Cu4P4As3N5 (space group P1, #1) by DFT (PBEsol) → cell volume per atom 14 Å³ per atom